crystal	space group	case	theory	V/N [A^3/atom]
Al6TaTi	Cmme, #67	P = 8 GPa	optPBE-vdW	15.1